DFT results

B3LYP-D4/C-PCM predicts that the first transition state in the aqueous cleavage of the In-N bond of InCl2(H2O)-NHIn(OH)2(H2O) (a cluster model of InN) by HF (3 further explicit waters, etchant at 1 mol/L, a path on which the metal first binds the new group; at this point: In-F forms) has an indium–nitrogen separation along the bond to the leaving group of 2.198 Å, an absolute value of the imaginary frequency of 79 cm^-1, an In-F distance (forming bond) of 2.684 Å and an angle of the bond being formed to the leaving-group bond of 76 °.